Computed values

When a gallium–vacancy defect pair (Ga_Al–V_Al) in wurtzite aluminum nitride (charge state -1, total spin 1, approximate point group C1) is calculated with DD-PBE0 on HSE06 geometries, the total net spin on aluminum atoms is 0.01 electrons, the total net spin on gallium atoms is 0.00 electrons and the total net spin on nitrogen atoms is 1.99 electrons.